Calculated properties

Crystal, System, Theory, Remark, Result
hydrogen-terminated 4H-SiC(000-1) with a single C–H bond on every outermost C atom, "surface Si atom (bonded to 3 C, and to O of the adsorbate; 0.5 Å below the adsorbate-free surface's top heavy atom) beside adsorbed atomic O, coverage 1.02 per nm²", r²SCAN on r²SCAN+rVV10 geometries, "at best metastable, as a reacted form is lower; a bond of the surface opens", "Bader charge of Si (ground state) 2.86 e; Bader charge of Si (with the core hole, counting its charge) 2.12 e"
monoclinic ZrO2(-111) hydroxylated to 4.5 bridged OH groups/nm², "Si atom (in C4H13N2Si; bonded to H and 2 N, and to O of the surface) of the adsorbed product of the step O-H* + SiH(NMe2)3 → O-SiH(NMe2)2* + HNMe2, coverage 0.75 per nm²", r²SCAN on r²SCAN+rVV10 geometries, the product may have lower forms, "Bader charge of Si (ground state) 3.00 e; Bader charge of Si (with the core hole, counting its charge) 2.80 e; adsorbate's gain of Bader electrons with the core hole (which overstates the charge transfer) 0.29"
"Si(111), with one Cl on each top Si atom", "Si atom (in SiH3; bonded to 3 H, and to Si of the surface) of reacted Si2H6 (split into SiH3 (on Si) and ClH3Si (with Cl from the slab, with no bond to the surface)), coverage 0.87 per nm²", r²SCAN on r²SCAN+rVV10 geometries, other products may be lower, "Bader charge of Si (ground state) 2.15 e; Bader charge of Si (with the core hole, counting its charge) 0.88 e; adsorbate's gain of Bader electrons with the core hole (which overstates the charge transfer) 1.02"
bare (0001)-oriented β-Si3N4 surface, "surface Si atom (bonded to 3 N, and to Co of the adsorbate; 0.2 Å below the adsorbate-free surface's top heavy atom) beside intact adsorbed CoCp(CO)2, coverage 0.67 per nm²", r²SCAN on r²SCAN+rVV10 geometries, "the surface is metastable, as it has a lower form", "Bader charge of Si (ground state) 2.41 e; Bader charge of Si (with the core hole, counting its charge) 2.06 e"
Ru(0001)-(2×2) with 0.25 ML of O in hcp sites, "Si atom (bonded to H, and to O and 2 Ru of the surface) of intact adsorbed SiH2, coverage 0.99 per nm²", r²SCAN on r²SCAN+rVV10 geometries, a bond of the surface opens, "Bader charge of Si (ground state) 2.14 e; Bader charge of Si (with the core hole, counting its charge) 1.33 e; adsorbate's gain of Bader electrons with the core hole (which overstates the charge transfer) 1.48"
hydroxylated cubic bixbyite In2O3(111) (3.4 bridging OH/nm²), "Si atom (in Cl5Si2; bonded to 3 Cl and Si) of the adsorbed product of the step O-H* + Si2Cl6 → O-Si(SiCl3)Cl2* + HCl (SiCl3 = trichlorosilyl), coverage 0.56 per nm²", r²SCAN on r²SCAN+rVV10 geometries, the product may have lower forms, "Bader charge of Si (ground state) 1.86 e; Bader charge of Si (with the core hole, counting its charge) 1.33 e; adsorbate's gain of Bader electrons with the core hole (which overstates the charge transfer) 0.18"
bare Si0.5Ge0.5(100) slab with surface dimers buckled in a p(2 × 2) pattern, "surface Si atom (bonded to 2 Si and Ge, and to N of the adsorbate; 0.7 Å below the adsorbate-free surface's top heavy atom) beside intact adsorbed NH3, coverage 0.82 per nm²", r²SCAN on r²SCAN+rVV10 geometries, one random arrangement of the alloy, "Bader charge of Si (ground state) 0.23 e; Bader charge of Si (with the core hole, counting its charge) -0.47 e"
Si_Zr in a-ZrB2, mean over sites, r2SCAN, a learned potential made the glass, Bader charge of Si 0.54 e; Bader volume of Si 14.1 Å³; magnetic moment of Si 0 μB; distance from Si to its nearest atom 2.09 Å
a-Al2O3 functionalized with OH at 7.2 groups/nm², "Si atom (in a molecule with no bond to the surface; bonded to 3 H and N; one of 3 alike) of intact adsorbed trisilylamine, coverage 0.90 per nm²", r²SCAN on r²SCAN+rVV10 geometries, "one small patch, and a learned potential made the glass; the surface is metastable, as it has a lower form", "Bader charge of Si (ground state) 2.76 e; Bader charge of Si (with the core hole, counting its charge) 2.12 e; adsorbate's gain of Bader electrons with the core hole (which overstates the charge transfer) 0.10; range of the initial-state Si 2p3/2 shifts over the like atoms (highest less lowest) 0.27 eV"
GaAs, "complex of a copper-for-gallium substitution and a silicon-for-arsenic substitution (Cu_Ga–Si_As), charge -1, atom: Si with 1 Cu at 2.40 Å and 3 Ga at 2.40 to 2.41 Å, part of the defect", r2SCAN, -, Bader charge of Si (ground state) 0.06 e
"HfO2(-111) (monoclinic, clean surface)", "Si atom (bonded to 3 Cl and Si, and to O of the surface) of intact adsorbed Si2Cl6, coverage 0.76 per nm²", r²SCAN on r²SCAN+rVV10 geometries, "at best metastable, as a reacted form is lower", "Bader charge of Si (ground state) 2.42 e; Bader charge of Si (with the core hole, counting its charge) 1.61 e; adsorbate's gain of Bader electrons with the core hole (which overstates the charge transfer) 0.31"
bare Mo(110), "Si atom (in C8H21N2Si; bonded to H and 2 N, and to 4 Mo of the surface) of reacted SiH2(NHtBu)2 (split into C8H21N2Si (on Mo) and H (on Mo)), coverage 0.65 per nm²", r²SCAN on r²SCAN+rVV10 geometries, other products may be lower, "Bader charge of Si (ground state) 1.67 e; Bader charge of Si (with the core hole, counting its charge) 0.97 e; adsorbate's gain of Bader electrons with the core hole (which overstates the charge transfer) 1.10"
Ir(111)-(2×2) with 0.25 ML of O in fcc sites, "Si atom (in C4H12N2Si; bonded to 2 N, and to O and Ir of the surface) of reacted SiH2(NMe2)2 (split into C4H12N2Si (on Ir and O), H (on O) and H (on Ir)), coverage 0.98 per nm²", r²SCAN on r²SCAN+rVV10 geometries, other products may be lower, "Bader charge of Si (ground state) 2.74 e; Bader charge of Si (with the core hole, counting its charge) 2.14 e; adsorbate's gain of Bader electrons with the core hole (which overstates the charge transfer) 1.33"
GaN, "complex of a magnesium-for-gallium substitution and a silicon-for-gallium substitution (Mg_Ga–Si_Ga), charge 0, atom: Si with 4 N at 1.74 to 1.79 Å, part of the defect", r2SCAN, -, Bader charge of Si (ground state) 3.04 e
clean Cu(100), "Si atom (in Cl3Si; bonded to 3 Cl, and to Cu of the surface) of reacted SiCl4 (split into Cl3Si (on Cu) and Cl (on Cu)), coverage 0.99 per nm²", r²SCAN on r²SCAN+rVV10 geometries, other products may be lower, "Bader charge of Si (ground state) 1.93 e; Bader charge of Si (with the core hole, counting its charge) 1.26 e; adsorbate's gain of Bader electrons with the core hole (which overstates the charge transfer) 0.95"